Computed values

We ran GGA-PBEsol on KLaTi2O6 (space group #38) (remark: doubtful) and found that its hole eff. mass (directional harmonic avg.) is 1.185 mₑ.